DFT results

RbClO3 in R3m; PBE+D3; ω_max(Γ) with LO-TO splitting 976 1/cm
NaCl-type KI; RPBE; ω_max(Γ) with LO-TO splitting 117 1/cm; νLO(Γ) 117 1/cm; vs measured: zone-centre LO phonon = 141 cm⁻¹ (rock salt)
rhombohedral Bi2Te3; r²SCAN; ω_max(Γ) with LO-TO splitting 144 1/cm
rock-salt CdO; BEEF-vdW (remark: the same as without the splitting, since it is a metal in BEEF-vdW); ω_max(Γ) with LO-TO splitting 228 1/cm; vs measured: zone-centre LO phonon = 65.5 meV
chalcopyrite CdSiP2; revPBE+D3; ω_max(Γ) with LO-TO splitting 522 1/cm
trigonal Li2ZrF6; PBE0; ω_max(Γ) with LO-TO splitting 628 1/cm
TiS3 in P21/m; BLYP (remark: it relaxed far from the starting structure); ω_max(Γ) with LO-TO splitting 530 1/cm
zinc-blende AlP; GGA-PBEsol; ω_max(Γ) with LO-TO splitting 488 1/cm; νLO(Γ) 488 1/cm; vs measured: zone-centre LO phonon = 62.1 meV (zincblende)
Ag2MoO4 in Fd-3m; r2SCAN, harmonic; ω_max(Γ) with LO-TO splitting 866 1/cm
TbPO4 in I4_1/amd; PBE0; ω_max(Γ) with LO-TO splitting 1200 1/cm
Ba2CuTeO6 in C2/m; revPBE (remark: it relaxed far from the starting structure); ω_max(Γ) with LO-TO splitting 637 1/cm
Sc3CrO6 in R-3; BLYP; ω_max(Γ) with LO-TO splitting 681 1/cm
sphalerite ZnTe; PBE0; ω_max(Γ) with LO-TO splitting 206 1/cm; νLO(Γ) 206 1/cm; vs measured: zone-centre LO phonon = 206 cm⁻¹ (ZnS structure, infrared reflectivity oscillator fit)
tetragonal Na3SbS4; r²SCAN; ω_max(Γ) with LO-TO splitting 402 1/cm
rock-salt CaSe; r2SCAN+D3; ω_max(Γ) with LO-TO splitting 270 1/cm; νLO(Γ) 270 1/cm; vs measured: zone-centre LO phonon = 220 cm⁻¹
KEuGeS4 in P2_1; GGA-PBE (remark: the same as without the splitting, since it is a metal in PBE); ω_max(Γ) with LO-TO splitting 388 1/cm
C in Fd-3m; HSE06+D3; ω_max(Γ) with LO-TO splitting 1386 1/cm; vs measured: zone-centre LO phonon = 39.9 THz (diamond, 300 K, degenerate TO/LO mode, Raman spectroscopy)
gamma-CuI; GGA-PBEsol; ω_max(Γ) with LO-TO splitting 156 1/cm; νLO(Γ) 156 1/cm; vs measured: zone-centre LO phonon = 147 cm⁻¹ (zinc blende, 190 K, Raman)
zinc-blende ZnSe in F-43m; PBE0; ω_max(Γ) with LO-TO splitting 251 1/cm; νLO(Γ) 251 1/cm; vs measured: zone-centre LO phonon = 253 cm⁻¹ (zincblende, 300 K)
BiTeI in P3m1; revPBE+D3; ω_max(Γ) with LO-TO splitting 157 1/cm
rutile ZnF2 in P42/mnm; r2SCAN+D3; ω_max(Γ) with LO-TO splitting 528 1/cm
1T-PtS2; r2SCAN+D4; ω_max(Γ) with LO-TO splitting 344 1/cm
Cs2HfF6 in P-3m1; PBE0; ω_max(Γ) with LO-TO splitting 580 1/cm
rock-salt SrS in Fm-3m; r2SCAN+rVV10; ω_max(Γ) with LO-TO splitting 293 1/cm; νLO(Γ) 293 1/cm; vs measured: zone-centre LO phonon = 282 cm⁻¹
zircon-type LuVO4; HSEsol; ω_max(Γ) with LO-TO splitting 1012 1/cm
Na2Ti3O7 in P21/m; r2SCANh; ω_max(Γ) with LO-TO splitting 977 1/cm
gamma-CuBr in F-43m; r2SCAN+D3; ω_max(Γ) with LO-TO splitting 165 1/cm; νLO(Γ) 165 1/cm; vs measured: zone-centre LO phonon = 170 cm⁻¹ (zincblende, 40 K)
nantokite (CuCl); PBE+D3; ω_max(Γ) with LO-TO splitting 196 1/cm; νLO(Γ) 196 1/cm; vs measured: zone-centre LO phonon = 212 cm⁻¹ (zinc blende, 190 K, Raman)
PtSe2 in P-3m1; BLYP (remark: it relaxed far from the starting structure); ω_max(Γ) with LO-TO splitting 210 1/cm
diamond-cubic Ge in Fd-3m; PBE0 (remark: the same as without the splitting, since it has no polar mode); ω_max(Γ) with LO-TO splitting 305 1/cm; vs measured: zone-centre LO phonon = 301 cm⁻¹ (300 K)
ZrSiS in P4/nmm; r2SCAN, harmonic (remark: the same as without the splitting, since it is a metal in r²SCAN); ω_max(Γ) with LO-TO splitting 345 1/cm
zircon-type HoPO4; r2SCAN0; ω_max(Γ) with LO-TO splitting 1233 1/cm